Computed values

We ran HSE06 on NiTeO3 (nickel(II) tellurite) (No. 62) and found that its volume is 11.7 Å³ per atom. We ran r2SCAN on Sc2GeTe4 (C2/m) (temperature: 300, carriers: electrons, doping: 19) and found that its ratio of the best axis's peak power factor with electrons at 300 K by AMSET to the worst axis's at that doping is 1.2, its peak figure of merit with electrons at 300 K for an assumed lattice is 0.32, its electrons' deformation potential is 2.0 eV and its electronic permittivity, as AMSET was given it is 15.2. We ran r2SCAN+rVV10 on the (100) surface of AgZnInSe3 (C2221) and found that its surface energy is 0.56 J/m². We ran HSE06 on Mg2ZnO3 (No. 164) and found that its lattice thermal conductivity along a at 300 K by the Boltzmann equation in HSE06 is 13.74 W/(m K), its lattice thermal conductivity along b at 300 K by the Boltzmann equation in HSE06 is 13.74 W/(m K), its lattice thermal conductivity along c at 300 K by the Boltzmann equation in HSE06 is 8.75 W/(m K), its free path beyond which half of the heat is carried at 300 K by the Boltzmann equation in HSE06 is 12.9 nm, its mean lattice thermal conductivity with one isotope of each element at 300 K by the Boltzmann equation in HSE06 is 12.52 W/(m K) and its share of the heat-carrying phonons' scattering that is by four-phonon collisions at 300 K by the Boltzmann equation in HSE06 is 9.0 %.